Computed values

Compound; Symmetry; System; Theory; Calculated band gap [eV]
Zr₃C₂; No. 166; -; HSE06; 0.00
Hg₃ZnSe₄; No. 121; same cell size and shape as CdHg₃Se₄; HSE06; 0.22
Al₃YO₆; No. 146; +2.25% uniaxial deformation along [0001]; HSE06; 6.96
WTiGe₄; No. 22; -; r2SCAN; 0.00
GaTiPt; No. 194; -; HSE06; 0.00
ZnSr₂PAs; No. 11; -; r2SCAN+D3(BJ); 0.82
AlInPAs; No. 25; -; LMBJ; 1.85
Lu₃MgC; No. 221; -; HSE06; 0.00